Calculated properties

1. Zr4AgGa (I422): r2SCAN lattice constant a 6.942 Å, lattice constant c 5.174 Å, density 7.225 g/cm³, mean distance to the nearest neighbour 2.821 Å, shortest distance from Ag to its first shell of neighbours 2.587 Å, longest distance from Ag to its first shell of neighbours 2.938 Å
2. SrZnSn3 (I4mm): rev-vdW-DF2 volume 29.0 Å³ per atom
3. monoclinic nitrogen oxychloride (NOCl) (P21/c), at p = 6 GPa: HSE06+D3(BJ) (remark: doubtful: it relaxed to a cell whose proportions differ from the given one's by over 8%) computed smallest direct gap 3.060 eV
4. Ga3BP4 (P-4m2): MACE-MPA-0 (machine-learned potential) formation energy -0.26 eV per atom